Computed values

amorphous Ga₂O₃, Ga atom (bonded to 4 O; 3.56 Å from the defect) at interstitial H (charge +1; as a hydroxyl; nearest metals Ga at 2.3 Å, Ga at 2.4 Å, Ga at 2.7 Å, Ga at 2.7 Å and Ga at 3.0 Å) / r2SCAN (remark: such values missed their lab check; a learned potential made the glass) / gallium-71 quadrupolar coupling C_Q: 21.6 MHz / η (EFG): 0.40